1. WSSe, two-dimensional crystal, parallel-stacked bilayer, S on top of W: r2SCAN+rVV10 (remark: doubtful) electron affinity 3.4 eV